{"compound": "a-InGaZnO4 at a low density of 4.75 g/cm³", "system": "O atom (bonded to 1 In, 1 Ga and 1 Zn; 2.90 Å from the defect) at an O vacancy holding one H (charge +1; as H on metal; the missing O was bonded to 2 In, 1 Ga and 1 Zn; nearest metals Ga at 2.0 Å, In at 2.0 Å, In at 2.5 Å, Zn at 2.8 Å and Zn at 3.5 Å)", "method": "HSE06 on r2SCAN geometries", "remark": "such values missed their lab check; a learned potential made the glass", "¹⁷O QCC (C_Q) [MHz]": 6.60}